DFT results

According to MACE-MPA-0 (machine-learned potential), the VCo2NiSi2(010) surface (P21/m) (7.1 Å thick film) has a specific surface energy of 2.48 J/m2. At the LDA level, an atomically thin sheet of GeSb2Se2Te2 (remark: doubtful) shows an ionisation energy of 6.10 eV. According to PET-OMat-S (machine-learned potential), TiSiC2 (P3m1) has a V/N of 11.9 Å^3/atom. At the PET-MAD-S 1.6 (machine-learned potential) level, Pb4SnSe5 (I4/mmm) shows a lowest optical phonon frequency at Γ (imaginary shown as negative) of -65.72 1/cm.